| Formula | Space group | Method | Remark | Result |
|---|---|---|---|---|
| CaZr2Rh3 | P4/mmm | DFT-r2SCAN | - | real part of the dielectric constant at a wavelength of 633 nm -0.45; imaginary dielectric function ε$_{2}$(633 nm) 11 |
| La-Ni-Al-Sn compound La$_{2}$Ni$_{4}$AlSn$_{3}$ | P$\bar{4}$m2 | DFT-r2SCAN | - | abs(C$_{Q}$) for Al 4.47 MHz; highest pure quadrupole resonance frequency of aluminum 1.34 MHz |
| Li2Mg3H8 | Cmce | DFT-r2SCAN | - | avg. Bader vol. (Li) 4.0 Å3; avg. Bader vol. (Mg) 5.8 Å3; avg. Bader vol. (H) 14.0 Å3 |
| Mg-Pd-Ga compound MgPd$_{2}$Ga | Fm$\bar{3}$m | DFT-r2SCAN | metallic, and in good metals electrons carry most of the heat | PBEsol Wiedemann-Franz electronic thermal conductivity κ$_{el}$ at room temperature 75 W/m·K; bulk-to-shear modulus ratio 3.82; longitudinal sound velocity v$_{L}$ 4.61 km/s; transverse elastic wave velocity v$_{t}$ 2.03 km/s; mean sound velocity v$_{m}$ 2.29 km/s; Debye temperature 278 K; glass limit of κ$_{lat}$ 0.80 W/m·K |